DFT results

| Formula | Symmetry | Case | Functional | Remark | Result |
|---|---|---|---|---|---|
| monoclinic S3Se3TaW2 | Cm | - | HSE06+D3(BJ) | - | calculated VBM–CBM gap 0.00 eV |
| monoclinic Bi6S4Se2Te3 | Cm | - | HSE06+D3 | - | calculated VBM–CBM gap 1.11 eV |
| Ir6CoNi | C2/m | - | r²SCAN+rVV10 | - | near-Fermi-level density of states (DOS, window half-width ≈ 0.4 eV) 0.929 states/eV per atom; DOS spin polarization near E_F -17.00 %; maximum spin magnetic moment on a single atom 2.002 Bohr magnetons |
| orthorhombic HfMoN2 | Pnma | (100) facet, 10.9 Å thick film | BLYP | - | vacuum work function 3.73 eV |
| PdCuAsO | P4/nmm | (100) surface, 7.8 Å film | PBEsol+DMFT | doubtful: the cells may differ in a second way, such as a distortion that only some of them made, so their differences needn't come from the stated change | highest long-lived on-site d-electron moment in the paramagnetic (PM) phase 0.463 Bohr magnetons; quasiparticle mass enhancement 2.124 |
| orthorhombic ordered Sc0.75In0.25N | Cmmm | neutral missing nitrogen atom (site 1 of 4), 32-atom simulation cell, with respect to the elemental phases | r²SCAN+D3(BJ) | doubtful: it includes the strain energy of another functional's geometry | formation energy E_f 3.06 eV |
| monoclinic MoS3TaTe | Pm | - | TASK | - | near-Fermi-level density of states (DOS, window half-width ≈ 0.4 eV) 0.290 states/eV per atom |
| chalcopyrite CdSiAs2 | I-42d | - | HSE | - | bulk modulus B 70 GPa |
| trigonal Co3Pd2 | P3m1 | - | MACE-MPA-0 (machine-learned potential) | - | enthalpy of formation 0.08 eV atom⁻¹ |
| cubic Al2OY6 | Fm-3m | (111) facet, 16.4 Å thick film | HSE | - | near-Fermi-level density of states (DOS, window half-width ≈ 0.2 eV) 0.855 states/eV per atom |
| monoclinic MnRhSe4 | P2/m | - | r²SCAN+rVV10 | - | total magnetic moment per atom 0.47 μB per atom |
| rhombohedral CCdN2 | R-3m | germanium on the nitrogen site, Ge doping level: 3.85% | GGA-PBEsol | - | M_tot per cell 0.999 Bohr magnetons; maximum spin magnetic moment on a single atom 0.072 Bohr magnetons |